Calculated properties

MgNi₂O₃ (Immm, orthorhombic) by r²SCAN+U → hole mass along the b-axis 0.96 m_e, hole mass along the a-axis 2.7 m_e, hole effective mass along [001] 3.9 m_e
C5H7ClNO4PZn (P21/c) by r²SCAN+rVV10 → occupation n_2p per N atom 3.5, band center ε_2p − E_VBM of occupied N states -6.39 eV, occupation n_1s per H atom 0.6, band center ε_1s − E_VBM of occupied H states -5.94 eV, occupation n_3d per Zn atom 10, band center ε_3d − E_VBM of occupied Zn states -3.83 eV
Ga₂TeSe₂ (Cc, monoclinic) by r²SCAN+rVV10 → electron effective mass me* at 7° from the (001) normal 0.17 m_e, effective mass of electrons along the crystallographic b axis 0.21 m_e, electron effective mass at 7° from the a axis 0.24 m_e
Ti₁₀VBi₅ (I422, tetragonal) by r²SCAN → elastic constant C11 184 GPa, elastic constant C12 75.3 GPa, elastic constant C13 45.1 GPa, elastic constant C33 162 GPa, elastic constant C44 38.4 GPa, elastic constant C66 71.6 GPa
K2IF5 (P-1) by HSE06 → theoretical smallest direct gap 4.67 eV, theoretical band-gap energy (incl. SOC) 4.51 eV, theoretical direct band gap with SOC 4.63 eV
Y6Si5 (Ibam) by r²SCAN → ρ × λ (worst axis) 55.8 ×10⁻¹⁶ Ω m²
GaHf₃N₂ (P6₃/mmc, hexagonal) by r²SCAN → nearest-neighbour Hf–N distance 2.24 Å, nearest-neighbour Ga–Hf distance 2.86 Å
La₂GaGe (Amm2, orthorhombic) by r²SCAN → L* (CIELAB colour) 75, a* (CIELAB colour) 0.00, yellowness (b*) -2, C* value in CIELAB color space 2
C₂H₄CdCl₂N₄ (P2₁/c, monoclinic) by r²SCAN → r²SCAN bandgap excluding SOC 4.78 eV
RbIrTeO₆ (P312, trigonal) by r²SCAN → Néel temperature TN 25 K, mean-field ordering temperature 41 K, ΘCW 38 K, width of the magnon spectrum 16 meV, maximum magnon velocity 1.1 km/s, smallest spin wave velocity 0.40 km/s
Ba₄RuIr₂O₁₀ (Cmc2₁, orthorhombic) by HSE06 → theoretical smallest direct gap 1.35 eV
La₄AgSn₈ (Pmm2, orthorhombic) by r²SCAN → Bader partial charge averaged over La sites 1.42 e, Bader partial charge averaged over Ag sites -0.67 e, Bader partial charge averaged over Sn sites -0.63 e
Ni₄CuZn₅ (P4/mmm, tetragonal) by r²SCAN → hyperbolic bandwidth 0.00 eV, mean interband ε″ (800–2500 nm) 24
HgTaS₂ (R-3m, rhombohedral) by r²SCAN+rVV10 → ε2^inter(0.5 eV) 4.3, ε2^inter(0.75 eV) 5.5, ε2^inter(1 eV) 6.9, ε2^inter(1.25 eV) 12, ε2^inter(1.5 eV) 12, ε2^inter(2 eV) 12
Ca₃Ga₉Al₂ (Immm, orthorhombic) by r²SCAN → ε2^inter(3 eV) 19, ε2^inter(5 eV) 5.2
CdMnGa₄S₈ (P-4, tetragonal) by r²SCAN → average Bader volume per Cd atom 19.8 Å³, average Bader volume per Mn atom 14.3 Å³, average Bader volume per Ga atom 12.5 Å³, average Bader volume per S atom 28.6 Å³